{"compound": "NbPdSi", "space_group": "#62", "system": "r²SCAN geometry, b < a < c setting", "method": "LAK", "resistivity–mean free path product for transport along a, constant-λ approximation [×10⁻¹⁶ Ω m²]": 18.1, "ρλ along the b axis at constant λ [×10⁻¹⁶ Ω m²]": 21.1, "(ρ₀λ)_c, constant mean free path [×10⁻¹⁶ Ω m²]": 17.3, "constant-mean-free-path ρλ (harmonic mean over the three principal axes) [×10⁻¹⁶ Ω m²]": 18.7}
{"compound": "RuSn₂", "space_group": "#140", "system": "relaxed using the r2SCAN functional", "method": "r²SCAN with spin–orbit coupling", "resistivity–mean free path product for transport along a, constant-λ approximation [×10⁻¹⁶ Ω m²]": 10.2, "(ρ₀λ)_c, constant mean free path [×10⁻¹⁶ Ω m²]": 13.7, "constant-mean-free-path ρλ (harmonic mean over the three principal axes) [×10⁻¹⁶ Ω m²]": 11.2}
{"compound": "SrCd₂Ga₂", "space_group": "#139", "system": "relaxed using the r2SCAN functional", "method": "DFT-PBEsol", "resistivity–mean free path product for transport along a, constant-λ approximation [×10⁻¹⁶ Ω m²]": 17.3, "(ρ₀λ)_c, constant mean free path [×10⁻¹⁶ Ω m²]": 11.0, "constant-mean-free-path ρλ (harmonic mean over the three principal axes) [×10⁻¹⁶ Ω m²]": 14.5}
{"compound": "zirconium silicon telluride (ZrSiTe)", "space_group": "#129", "system": "relaxed using the r2SCAN functional", "method": "DFT-HSE06", "remark": "without dispersion, so weakly bound layers or chains may lie too far apart", "resistivity–mean free path product for transport along a, constant-λ approximation [×10⁻¹⁶ Ω m²]": 20.8, "(ρ₀λ)_c, constant mean free path [×10⁻¹⁶ Ω m²]": 188, "constant-mean-free-path ρλ (harmonic mean over the three principal axes) [×10⁻¹⁶ Ω m²]": 29.6}
{"compound": "diiridium phosphide (Ir₂P)", "space_group": "#225", "method": "LAK", "remark": "not checked against measurements; the lattice has imaginary phonons at 295 K in one or more functionals", "ρ₀ × λ, isotropic constant electron mean free path [×10⁻¹⁶ Ω m²]": 9.14}
{"compound": "HfGa₂", "space_group": "#141", "system": "relaxed using the r2SCAN functional", "method": "LAK", "resistivity–mean free path product for transport along a, constant-λ approximation [×10⁻¹⁶ Ω m²]": 15.6, "(ρ₀λ)_c, constant mean free path [×10⁻¹⁶ Ω m²]": 31.2, "constant-mean-free-path ρλ (harmonic mean over the three principal axes) [×10⁻¹⁶ Ω m²]": 18.7}
{"compound": "Mo2BC", "space_group": "Cmcm", "system": "r2SCAN structure, axes c < a < b", "method": "r²SCAN with spin–orbit coupling", "remark": "the lattice has imaginary phonons at 295 K in one or more functionals", "resistivity–mean free path product for transport along a, constant-λ approximation [×10⁻¹⁶ Ω m²]": 8.76, "ρλ along the b axis at constant λ [×10⁻¹⁶ Ω m²]": 24.4, "(ρ₀λ)_c, constant mean free path [×10⁻¹⁶ Ω m²]": 9.06, "constant-mean-free-path ρλ (harmonic mean over the three principal axes) [×10⁻¹⁶ Ω m²]": 11.3}
{"compound": "Ca₆Cu₂Sn₇", "space_group": "#12", "system": "r2SCAN-optimized geometry with lattice parameters b < c < a", "method": "r²SCAN with spin–orbit coupling", "constant-mean-free-path ρλ (harmonic mean over the three principal axes) [×10⁻¹⁶ Ω m²]": 31.4}
{"compound": "Pb₂BiAuTe₂S₃", "space_group": "#59", "system": "geometry optimized at the r²SCAN level, axis convention a < c < b", "method": "DFT-PBEsol", "remark": "without dispersion, so weakly bound layers or chains may lie too far apart", "resistivity–mean free path product for transport along a, constant-λ approximation [×10⁻¹⁶ Ω m²]": 50.2, "ρλ along the b axis at constant λ [×10⁻¹⁶ Ω m²]": 63.5, "(ρ₀λ)_c, constant mean free path [×10⁻¹⁶ Ω m²]": 17000, "constant-mean-free-path ρλ (harmonic mean over the three principal axes) [×10⁻¹⁶ Ω m²]": 84.0}
{"compound": "rubidium hexabromoantimonate(IV) (Rb₂SbBr₆)", "space_group": "#225", "system": "relaxed using the r2SCAN functional", "method": "LAK", "remark": "without dispersion, so weakly bound layers or chains may lie too far apart", "ρ₀ × λ, isotropic constant electron mean free path [×10⁻¹⁶ Ω m²]": 64.9}
{"compound": "Ni3Sn-type La₃Al", "system": "relaxed using the r2SCAN functional", "method": "DFT-PBEsol", "resistivity–mean free path product for transport along a, constant-λ approximation [×10⁻¹⁶ Ω m²]": 13.3, "(ρ₀λ)_c, constant mean free path [×10⁻¹⁶ Ω m²]": 19.5, "constant-mean-free-path ρλ (harmonic mean over the three principal axes) [×10⁻¹⁶ Ω m²]": 14.9}
{"compound": "nickel monosilicide (NiSi)", "space_group": "#59", "system": "with b the longer of the a and b axes", "method": "r²SCAN with spin–orbit coupling", "remark": "not checked against measurements", "resistivity–mean free path product for transport along a, constant-λ approximation [×10⁻¹⁶ Ω m²]": 14.5, "ρλ along the b axis at constant λ [×10⁻¹⁶ Ω m²]": 16.1, "(ρ₀λ)_c, constant mean free path [×10⁻¹⁶ Ω m²]": 11.1, "direction-averaged ρ₀λ product (constant mean free path approximation) [×10⁻¹⁶ Ω m²]": 13.5}